DFT (PBEsol) run on SnSb, (001)-oriented film, about 9 Å thick, with Ge for the outermost Sn finished: density of states within about 0.2 eV of the Fermi level = 0.594 states/eV per atom
optB88-vdW run on marcasite FeTe₂, (0 0 1) face, 3.8 Å film finished: density of states within about 0.2 eV of the Fermi level = 1.092 states/eV per atom, spin polarisation near the Fermi level = -36.07 %, largest spin moment on one atom = 1.697 μB
DFT-LDA run on NaLiTaNbO₆ (C2) (remark: doubtful: it includes the strain energy of another functional's geometry) finished: formation energy = -2.9 eV per atom
PET-OMat-S (machine-learned potential) run on LaGaSb₂ (C222₁), (1 1 0) face, 12.8 Å film finished: surface energy = 0.8 J/m²
DFT-LDA run on FePd (R3̄m), (112̄0) face, 9.5 Å film (remark: doubtful: it includes the strain energy of another functional's geometry) finished: surface energy = 2.3 J/m²
r2SCAN meta-GGA run on PdTe₂ (P3̄m1) (remark: doubtful: it includes the strain energy of another functional's geometry) finished: formation energy = -0.3 eV per atom; vs expt.: formation enthalpy -75.75 kJ/mol (298.15 K, solution calorimetry)
DFT-LDA run on CoCu (C2/m), (100) surface, 16.2 Å film finished: density of states within about 0.2 eV of the Fermi level = 0.943 states/eV per atom, spin polarisation near the Fermi level = -60.22 %, largest spin moment on one atom = 1.561 μB
optB88-vdW run on HfPtS₄ (P2/m), atomically thin sheet, 3 layers (remark: doubtful: the cells may differ in a second way, such as a distortion that only some of them made, so their differences needn't come from the stated change) finished: electron affinity = 5.5 eV